## outward migration of fluorine at the Ni/Si-terminated (010) surface of NiSi, axes b < a < c, weakest-bound atom of a 10.4 F atoms/nm² adlayer (6 per cell), rest left on the surface, from its most stable site within 2.15 Å below the surface to its most stable surface site
rev-vdW-DF2 results
remark: not checked against measurements; a whole plane shifted sideways, so it may depend on the slab's size; metastable, as a structure with a displaced host atom lies lower; only for the fall into a nearer minimum, so the whole way out may be far slower; the saddle leads to a state with a displaced host atom
pre-exponential factor at 300 °C: 5e+12 s⁻¹